First-principles data

## C49-TiSi2(021), Si-terminated, with one top-plane Si replaced by H, axes a < c < b, H sits at the side of the vacancy, whose formation is included
rev-vdW-DF2 results
remark: the real surface would probably be partly covered by its own adatoms
Δz of H from the topmost clean-surface atoms (positive outward): -0.06 Å
H off-centering distance: 1.71 Å
nearest-neighbor H–Ti distance: 1.93 Å
net Bader charge of H: -0.50 e
max. host atom displacement: 0.21 Å

## ordered Ga0.5Al0.5Sb in P-4m2, Al-site W, alloy with an ordered atomic arrangement
DD-RSH-CAM results
remark: spin-orbit coupling matters here, and is left out; less sure for a partly filled d or f shell; a charge may not be stable
transition level ε(0/−1) measured from the VBM: 1.12 eV
transition level ε(0/−1) measured down from the CBM: 0.04 eV